First-principles data

Compound; Space group; Theory; Result
Sr2CuO2Se; P4/mmm; r2SCAN meta-GGA; net magnetization 0.00 μ_B/atom
Ga2In2La3; C2/m, no. 12; r2SCAN meta-GGA; "average Bader charge of La 1.32 e; average Bader charge of In -1.08 e; average Bader charge of Ga -0.89 e"
AgMgAsO4; I-4; r2SCAN meta-GGA; elastic tensor component C16 1.8 GPa
Mn3NaRb4Br12; Im-3m, no. 229; r2SCAN+U+rVV10; density of electronic states at εF 0.25 per eV per atom